First-principles data

Q: What does PBEsol give for wurtzite GaN with Sr on 8.33% of the cation sites and Sn on 8.33% of the cation sites (stress-free, one quasi-random Ga40Sr4Sn4N48 cell) (remark: the same calculation in r2SCAN+rVV10 missed its lab check)?
A: The basal-plane high-frequency permittivity ε∞,11, 3 ∥ c is 6.48 and the optical dielectric constant along the c-axis is 6.68.

Q: What does PBEsol ΔSCF on r²SCAN+rVV10 geometries give for an O atom (in C4H12NO3Si; bonded to O and C) of the adsorbed product of the step O-SiMe2(NMe2)* + O3 → O-SiMe(NMe2)(OOOMe)* (earlier: SiMe2(NMe2)2 binds at O-H and loses NMe2 as HNMe2) on α-cristobalite SiO₂(101) slab with single (Q3) silanols at a coverage of 4.9 nm⁻² (at a coverage of 0.61/nm²) (remark: not checked against measurements; the product may have lower forms; less sure, as electrons probably drifted into a level that the hole pulls down)?
A: The O 1s core-electron binding energy shift (ΔCEBE) relative to O bound to O in an isolated O₃ molecule is -2.28 eV.

Task: estimate the ωB97M-V//ωB97X-D3(BJ) result for the gas-phase dissociation V(NHMe)4⁻ → V(NHMe)3⁻ + NHMe (remark: not checked against measurements).
Answer: dissociation energy at 0 K 3.18 eV

Q: What does HSE06 give for substitutional zirconium on the indium site in Al3 In1 P4 (P4̄3m) (alloy with an ordered atomic arrangement) (remark: a further charge may be stable; this method missed its lab check)?
A: The most positive stable charge is 1 e and the lowest stable charge state is 0.00 e.

Q: What does HSE06 give for the vacancy–aluminum complex (V_N–Al_B) in h-boron nitride (at the measured lattice, charge 0, spin 1/2, about C2 symmetry, nucleus: B with 2 N at 1.43 Å, with the most spin, mean of 2 alike) (remark: in a test radical the isotropic part was over 25% off the all-electron value)?
A: The boron-11 hyperfine tensor eigenvalue closest to zero is 229 MHz, the middle ¹¹B hyperfine tensor eigenvalue (ordered by magnitude) is 231 MHz, the principal ¹¹B hyperfine coupling constant with the largest absolute value is 293 MHz and the part of the ¹¹B hyperfine constant a_iso due to core-electron spin polarization is -20.2 MHz.

Task: estimate the rev-vdW-DF2 result for Zn(C2H5)2 adsorbed on Rh(111) precovered with 2.5 Me-amd per nm² (1.57 nm² cell, Me-amd: N,N'-dimethylacetamidinate) (remark: this method missed its lab check on clean surfaces; it may split as it lands).
Answer: chemisorption or physisorption energy (negative if bound) -0.87 eV

Task: estimate the r²SCAN+rVV10 with HSE06 band edges + a hydrogenic model with r²SCAN's band mass result for substitutional erbium on the cadmium site in Cd1 Mg3 Te4 (P4̄3m) (alloy with an ordered atomic arrangement) (remark: spin-orbit coupling matters here, and is left out; the host's gap may be too narrow; this method missed its lab check; 4f levels left out).
Answer: (+/0) donor level above the valence band 2.71 eV and donor ionization energy (+/0) 0.04 eV

Q: What does HSE06 at r²SCAN's lattice give for the silicon–lithium complex (Si_Al–Li_Al) in wurtzite aluminum nitride (P6₃mc) (charge 0, C1 symmetry, local vibrational mode: the 2nd highest of 2, mainly a stretch of N-Li, in a phonon gap) (remark: its lab check passed, but had no case like this)?
A: The harmonic frequency ω is 608 cm-1.

Q: What does r²SCAN on HSE06 geometries give for the hydrogen–zinc complex (Hᵢ–Zn_Ga) in 3C-gallium phosphide (charge -1, spin 1/2, about Cs symmetry, nucleus: Ga with 4 P at 2.34 to 2.37 Å and 1 H at 2.54 Å, 3.85 Å from the atom with the most spin, mean of 2 alike) (remark: this charge is never the stable one)?
A: The site spin magnetisation (Voronoi-cell integration) is 0.020 electrons.

Task: estimate the HSE06 result for N_O point defect close to the interface of amorphous HfO₂ on amorphous InGaZn₄O₇ (distance to interface 2 = 6.5 Å, in a-InGaZn₄O₇, nearest neighbors 1 × Ga, 1 × In, 2 × Zn) (remark: one site in one model; one charge is only metastable; the glass itself may hold the carrier; includes a wider rearrangement of the stack; not converged with the cell's size; an unsure charge correction; this method missed its lab check; includes rebonding).
Answer: mass-weighted distortion ΔQ (+5/+4) 11.3 amu^½ Å

Q: What does PBEsol ΔSCF on r²SCAN+rVV10 geometries give for a surface Ti atom (bonded to 5 O, and to I of the adsorbate; 0.6 Å below the adsorbate-free surface's top heavy atom) beside reacted SiH2I2 (split into H2ISi (on O and Ti) and I (on Ti)) on bare TiO₂ anatase (101) surface (at a coverage of 0.86/nm²) (remark: its lab check passed, but had no case like this; its calibration, in a metal, may not carry over; other products may be lower; less sure for a transition metal in a compound)?
A: The Ti 2p3/2 binding energy (referenced to the vacuum level of the adsorbate-free surface, calibrated to one measured line) is 462.79 eV.

Task: estimate the PBEsol (partly with r²SCAN force constants) + T-matrix and Boltzmann transport result for substitutional sulfur on the oxygen site in α-gallium oxide (isotropic average, with 1e20 neutral defects per cm³) (remark: the same calculation in r2SCAN missed its lab check).
Answer: lattice thermal conductivity at 300 K with a boundary scattering length of 20 nm 5.24 W m-1 K-1, lattice thermal conductivity at 300 K with a boundary scattering length of 100 nm 7.89 W m-1 K-1 and lattice thermal conductivity at 300 K with a boundary scattering length of 1000 nm 11.5 W m-1 K-1

Task: estimate the HSE06 result for the copper–magnesium complex (Cuᵢ–Mg_Hf) in baddeleyite-type hafnium oxide (charge 0, spin 1/2, about C1 symmetry, nucleus: Cu with 4 O at 1.90 to 1.95 Å, 1 Mg at 2.46 Å and 1 Hf at 2.65 Å, part of the defect and with the most spin) (remark: transition-metal guests' couplings missed their lab check; the orbital term is left out, and may be large).
Answer: ⁶³Cu anisotropic hyperfine constant b (A∥ = a + 2b) -265 MHz

Q: What does r2SCAN give for the V_N–Br complex in zirconium nitride (ZrN) (Fm3̄m) (Br adjacent to 6 Zr and 12 N)?
A: The Bader charge on Br is -0.94 e and the bromine atomic volume V from Bader partitioning is 19.0 Å³.

Q: What does PBEsol ΔSCF on r²SCAN geometries give for Al on La's site next to Zr on La's site in hexagonal La2O3 (P-3m1) (charge -1, atom: Al with 4 O at 1.77 to 1.83 Å, 1 Zr at 3.17 Å and 2 La at 3.23 Å, part of the defect) (remark: such values missed their lab check, which had only other elements)?
A: The Al 2p binding energy minus that of aluminum substituting for lanthanum in charge state 0 is -0.24 eV.

Q: What does ωB97X-D3(BJ) give for the product complex of the gas-phase ligand exchange BH(CH3)2 + BH3 → BH2CH3 + BH2CH3 (singlet)?
A: The entropy relative to the separated reactants at 298 K and 1 bar is -168.2 J/(mol K), the B-B bond length for the extra bond linking the two reactants is 1.78 Å, the boron–boron Mayer bond order for the additional bond joining the two reactants is 0.35, the B–H distance for the extra bond between the two reactants is 1.32 Å, the Mayer bond order for the additional inter-reactant B-H bond is 0.47 and the sum of Hirshfeld charges on the atoms of the first reactant is -0.08 e.

Q: What does HISS give for O vacancy with added S near the amorphous Al₂O₃/amorphous InGaZnO₄ interface (at a depth of 0.2 Å in amorphous InGaZnO₄ from interface 1) (remark: one site in one model; a metastable level in HSE06; its depth differs with its charge; the same calculation in HSE06 missed its lab check)?
A: The Et − Ev (+3/+2), a-InGaZnO₄ is 1.75 eV.

Task: estimate the HISS result for substitutional rhodium on the indium site in ZB indium phosphide (spin-polarized, total moment 1 μB at charge state +1 and 2 μB at charge state 0) (remark: the spin is unsure; this method missed its lab check).
Answer: (+/0) donor level above the valence band 0.49 eV and donor ionization energy (+/0) 1.24 eV

Task: estimate the DD-r²SCAN result for Hf on Al's site next to La on Al's site in α-Al2O3 (R-3c) (in its lowest form at each charge) (remark: its two charges lie on unlike sites or axes; not checked against measurements).
Answer: acceptor ionization energy (0/-) 8.61 eV, pressure coefficient of ε(0/-1) − EV 20 meV/GPa and shift per unit pressure of the (0/-1) trap depth measured from the conduction band edge, EC − ET 30 meV/GPa

Q: What does PBEsol on rescaled r²SCAN geometries give for the V_Al–Ar complex in Al1 N2 Ti1 (I4₁/amd) (Ar coordinated by 6 N + 3 Ti + 5 Al, one Ti relocated to an Al site) (remark: not checked against measurements; the small cell strains the interstitial, raising its energy; the lone vacancy reconstructs, with one Ti atom moved from its own site to a site of Al)?
A: The ZPE-uncorrected E_bind(Ar_i–vacancy) with attraction taken as positive is 4.99 eV and the energy released when the vacancy captures an interstitial Ar atom (positive if exothermic, with r²SCAN zero-point correction) is 4.98 eV.

Q: What does HSE06 give for interstitial oxygen in amorphous indium gallium zinc oxide (In:Ga:Zn = 4:1:1) (where, in charge state 0, a peroxide bond joins an O with 2.15 and 2.37 Å bonds to In and an O with 2.15, 2.28 and 2.38 Å bonds to In) (remark: a learned potential made the glass; not checked against measurements, and a related check on crystals missed; a single hole may be bound too weakly; one site in one model; includes a lasting rearrangement of the glass)?
A: The (0/-) acceptor level below the conduction band is 0.52 eV, the (-/2-) double acceptor level below the conduction band is 1.07 eV, the acceptor ionization energy (0/-) is 1.65 eV and the (-/2-) double acceptor level above the valence band is 1.11 eV.

Q: What does r²SCAN+rVV10 give for a lone Sb adatom on an octahedrally coordinated (1T) PtSe₂ monolayer (remark: this method missed its lab check on barriers; may depend on the cell and k-mesh)?
A: The hopping barrier along the easiest diffusion direction is 0.747 eV.

Task: estimate the r²SCAN+rVV10 result for one H2O molecule in amorphous Nb2O5 (at one cell's lowest site, centred 2.37 Å from the nearest atom of the undisturbed glass, closest contact H to O 1.82 Å, at rest) (remark: a learned potential made the glass; for the intact gas, which may also react with the glass).
Answer: Bader charge q_mol of the molecule 0.06 e, greatest distance between bonded atoms of the molecule 0.987 Å, max. atomic displ. (host atoms) 0.18 Å and deformation energy of the glass 0.49 eV

Task: estimate the r2SCAN result for boron at an interstitial site in beta-silicon nitride.
Answer: shortest B–Si bond length, q = -4 1.85 Å

Q: What does CCSD(T)//ωB97X-D3(BJ) give for the gas-phase dissociative ionization e⁻ + BMe2(dmp) → BMe2 + dmp⁺ (rearranged) + 2 e⁻ (dmp: 3-dimethylaminopropyl) (remark: not checked against measurements)?
A: The 0 K thermochemical threshold energy is 9.94 eV.

Q: What does PBEsol give for wurtzite Zn₀.₆₇Mg₀.₃₃O alloyed with Ca at 16.7% of the cation sites (no applied stress, one quasirandom Zn₂₄Mg₁₆Ca₈O₄₈ supercell, single-domain homogeneous reversal by way of the h-BN-type structure) (remark: not checked against measurements; probably an upper bound)?
A: The barrier height for polarization switching is 29.5 meV per formula unit.

Q: What does r²SCAN+rVV10 give for wurtzite ZnS with Ca on 41.7% of the cation sites (stress-free, one quasi-random Zn28Ca20S48 cell, single domain) (remark: not checked against measurements)?
A: The piezoelectric constant e33 is 1.22 C m⁻², the piezoelectric constant e31 is -0.24 C m⁻², the piezoelectric constant e15 is -0.10 C m⁻² and the thin-film piezoelectric stress constant e31,f (clamped) is -1.03 C m⁻².

Q: What does PBE0-D3(BJ) on r²SCAN+rVV10 geometries give for one Ne atom in amorphous ZnSnO3 (at one cell's lowest site, centred 2.44 Å from the nearest atom of the undisturbed glass, closest contact Ne to O 2.53 Å) (remark: not checked against measurements; a learned potential made the glass; the energy may include a settling of the glass)?
A: The incorporation energy relative to the isolated gas species (negative if bound) is 0.48 eV.

Q: What does LAK with a full core hole on r²SCAN geometries give for an O atom (neighbours Ga at 1.83 Å (which has 4 O), Zn at 1.91 Å (4 O), Zn at 1.94 Å (4 O)) in non-crystalline Ga-Zn oxide of metal composition Ga:Zn = 1:5 (defect-free quenched configuration #5, spectral broadening 1 eV, measured ZnO peak used as the energy calibration standard) (remark: such values missed their lab check; a learned potential made the glass)?
A: The onset energy of the oxygen K-edge NEXAFS spectrum at the 0.25 Mb level is 531.84 eV, the center of mass of the O K-edge XAS spectrum between 528 and 548 eV is 538.69 eV, the O K-edge XANES peak energy (peak 1 of 3) is 533.6 eV, the O K-edge NEXAFS peak energy (2nd peak out of 3) is 537.3 eV and the position of the 3rd of 3 oxygen K-edge X-ray absorption peaks is 543.0 eV.

Task: estimate the TASK result for O-vacancy defect near the interface between SiO₂ and GaN(11̄00) (at a depth of 0.7 Å in amorphous SiO₂ from interface 1) (remark: one site in one model; the same calculation in HSE06 missed its lab check).
Answer: E(+1/0) − EV, with EV of GaN 0.87 eV

Q: What does CCSD(T)//ωB97X-D3(BJ) give for the gas-phase dissociative ionization e⁻ + AuMe3(PMe3) → AuMe3⁺ + PMe3 + 2 e⁻ (remark: not checked against measurements)?
A: The 0 K thermochemical threshold energy is 9.99 eV.

Task: estimate the rev-vdW-DF2 result for inward diffusion of F at the Si-terminated hexagonal MoSi2(10-11) surface (the most weakly bound atom of an adsorbed layer of 5.6 F atoms/nm² (4 per cell), with the others left on the surface, from its most stable site on the surface to that up to 2.15 Å deep) (remark: not checked against measurements; the saddle leads to a state with another adatom moved).
Answer: Ea (overall, without ZPE) 4.84 eV